Simulation summary

Q: What does r²SCAN give for a (110)-oriented surface of Ta4WCr (P4/mmm) (6.7 Å thin film)?
A: The mean distance to the closest neighbouring atom is 2.664 Å, the film thickness (nucleus to nucleus) is 4.468 Å and the shortest interatomic contact is 2.583 Å.

Q: What does PBEsol+DMFT give for Mo2CuAl9 (P312)?
A: The largest paramagnetic-state d-shell local moment at long times is 0.379 μ_B and the largest instantaneous d-shell magnetic moment is 1.781 μ_B.

Task: estimate the r2SCAN+D3(BJ)-ATM result for GaAl2BN4 (I-4).
Answer: electron effective mass 0.45 mₑ

Task: estimate the PBEsol result for a (100)-oriented surface of CoNi3Al3 (Imm2) (4.0 Å thin film).
Answer: surface energy σ 2.2 J m-2

Q: What does PBEsol give for a (010)-oriented surface of Ru2Co2NiAl5 (Amm2) (4.1 Å thin film)?
A: The work function Φ is 4.7 eV.

Task: estimate the HSE12 result for a (100)-oriented surface of FeCo5Ni12 (Cmmm) (10.4 Å thin film) (remark: doubtful: the run may have ended in a false, metastable or unconverged electronic or spin state).
Answer: work function Φ 4.2 eV

Task: estimate the r²SCAN result for a cadmium atom occupying a gallium lattice site in Ga2SnTe (I-42d) (dopant: Cd, 12.5%).
Answer: lattice parameter a 6.225 Å, lattice parameter c 12.61 Å, average distance from the dopant site to its 4 nearest neighbors 2.802 Å and volume change per atom 1.847 %

Q: What does r2SCAN+D4 give for a sulfur atom occupying a bromine lattice site in Cs4Cl3Br (Pm-3m) (1-in-4 replacement)?
A: The energy of substitution is 3.3 eV.

Task: estimate the HSE06 result for a (100)-oriented surface of Mg2ZnS2Se (Cmc2_1) (11.9 Å thin film).
Answer: ionization potential 6.6 eV

Q: What does PET-OMAD-S (machine-learned potential) give for Sn3Ge4S3Te4 (Cm)?
A: The shear modulus (VRH average) is 21.70 GPa, the E_Hill is 54.78 GPa and the Poisson's ratio νH in the Hill approximation is 0.263.

Task: estimate the HSE06 result for the neutral helium interstitial in stillwellite-type LaBSiO5 (P3_1) (24 atoms per supercell) (remark: doubtful: the cells may differ in a second way, such as a distortion that only some of them made, so their differences needn't come from the stated change).
Answer: calculated maximum gap around the Fermi energy 7.432 eV and calculated energy gap between occupied and unoccupied states 7.432 eV

Task: estimate the MS-B86bl result for CaPdAs2 (Cmcm).
Answer: electronic DOS in a window of about ±0.2 eV centered on the Fermi energy 0.335 states/eV per atom

Q: What does MACE-MPA-0 (machine-learned potential) give for Li9SiGe2 (Immm)?
A: The B0 is 29 GPa.

Task: estimate the HSE06 result for Ta substituting for Pt in PtTe (R-3m) (1 in 14).
Answer: electronic DOS in a window of about ±0.4 eV centered on the Fermi energy 0.365 states/eV per atom

Task: estimate the HSE06 result for NbNiAl2 (P4/mmm).
Answer: electronic DOS in a window of about ±0.2 eV centered on the Fermi energy 0.292 states/eV per atom and avg. Fermi velocity vF 5.649 10⁵ m/s

Task: estimate the PBEsol result for Sn substituting for Ge in Cs2GeClBr5 (I4mm) (1 in 4).
Answer: calculated maximum gap around the Fermi energy 2.313 eV and calculated energy gap between occupied and unoccupied states 0.951 eV